At the r2SCAN+SOC level, Ba2VO2F5 (P-1, No. 2) shows a valence-band spin splitting of 0.00 meV, a VB spin-splitting coefficient α of 0.00 eV Å, a CB spin splitting of 0.00 meV and a SOC-induced spin-splitting parameter α (conduction band) of 0.00 eV Å.